First-principles data

CuAu-ordered Ga0.5Al0.5N | PBEsol on HSE06 bands with spin–orbit coupling | hole mobility at 300 K (normal to the strained plane): 55.12 cm²/(V s); vs measured: Ga0.5Al0.5N (alloy, wurtzite, P63mc): hole mobility = 2.7 cm²/(V s) (film, 2.2e+17 carriers per cm³, p-type, Mg-doped, on AlN/sapphire template)